Computed values

r²SCAN shifted to the HSE06 gap run on PbGdCuS3 (space group Cmcm) finished: refractive index in the long-wavelength limit = 2.84, optical dielectric constant = 8.04, n(589 nm) = 3.12, long-wavelength birefringence = 0.150, Δn(589 nm) = 0.192, direct absorption edge (α = 1 μm⁻¹) = 2.63 eV
r²SCAN shifted to the HSE06 gap run on RuP₃O₉ (space group No. 2) finished: refractive index in the long-wavelength limit = 1.64, optical dielectric constant = 2.70, n(589 nm) = 1.67, long-wavelength birefringence = 0.072, Δn(589 nm) = 0.085, direct absorption edge (α = 1 μm⁻¹) = 2.83 eV
r²SCAN shifted to the HSE06 gap run on TiZrO₄ (space group No. 18) finished: refractive index in the long-wavelength limit = 2.24, optical dielectric constant = 5.01, n(589 nm) = 2.31, long-wavelength birefringence = 0.100, Δn(589 nm) = 0.118, ν_d = 24; vs experiment: TiZrO4 (Pbcn): refractive index = 2.2 (film, at 500 nm)
r²SCAN shifted to the HSE06 gap run on Au₃Rb₅Cs₂O₂ (space group No. 139) finished: refractive index in the long-wavelength limit = 2.00, optical dielectric constant = 3.98, n(589 nm) = 2.11, long-wavelength birefringence = 0.162, Δn(589 nm) = 0.403, direct absorption edge (α = 1 μm⁻¹) = 1.40 eV
r²SCAN+U shifted to the HSE06 gap run on perovskite FeTiO3 (space group Pnma) finished: refractive index in the long-wavelength limit = 2.45, optical dielectric constant = 5.99, n(589 nm) = 2.73, long-wavelength birefringence = 0.057, Δn(589 nm) = 0.079, direct absorption edge (α = 1 μm⁻¹) = 2.09 eV; vs experiment: FeTiO3 (ilmenite, R-3): refractive index = 2.7 (at 589 nm, in the basal plane)
r²SCAN shifted to the HSE06 gap+SOC run on MgFr₂F₄ (space group No. 139) finished: refractive index in the long-wavelength limit = 1.59, optical dielectric constant = 2.53, n(589 nm) = 1.60, long-wavelength birefringence = 0.001, Δn(589 nm) = 0.001, ν_d = 72
r²SCAN+rVV10 shifted to the HSE06 gap run on ThAlCsS₄ (space group No. 11) finished: refractive index in the long-wavelength limit = 2.21, optical dielectric constant = 4.90, n(589 nm) = 2.31, long-wavelength birefringence = 0.077, Δn(589 nm) = 0.099, ν_d = 16
r²SCAN shifted to the HSE06 gap run on RhSrTlF₆ (space group No. 74) finished: refractive index in the long-wavelength limit = 1.67, optical dielectric constant = 2.80, n(589 nm) = 1.70, long-wavelength birefringence = 0.019, Δn(589 nm) = 0.041, ν_d = 29
r²SCAN shifted to the HSE06 gap+SOC run on UTlO₃F (space group No. 11) finished: refractive index in the long-wavelength limit = 2.08, optical dielectric constant = 4.31, n(589 nm) = 2.15, long-wavelength birefringence = 0.149, Δn(589 nm) = 0.131, ν_d = 19
r²SCAN shifted to the HSE06 gap+SOC run on CaLaNpO6 (space group P-31c) finished: refractive index in the long-wavelength limit = 2.05, optical dielectric constant = 4.21, n(589 nm) = 2.13, long-wavelength birefringence = 0.081, Δn(589 nm) = 0.087, direct absorption edge (α = 1 μm⁻¹) = 2.80 eV
r²SCAN shifted to the HSE06 gap run on defect chalcopyrite Ga₂CdS₄ (space group No. 82) finished: refractive index in the long-wavelength limit = 2.31, optical dielectric constant = 5.33, n(589 nm) = 2.41, long-wavelength birefringence = 0.018, Δn(589 nm) = 0.016, ν_d = 16; vs experiment: refractive index = 2.3 (single crystal, at 500 nm, in the basal plane), electronic permittivity = 6.2 (along c, 300 K)
r²SCAN+U shifted to the HSE06 gap run on RbFeInF6 (space group C2) finished: refractive index in the long-wavelength limit = 1.43, optical dielectric constant = 2.04, n(589 nm) = 1.44, long-wavelength birefringence = 0.016, Δn(589 nm) = 0.018, ν_d = 62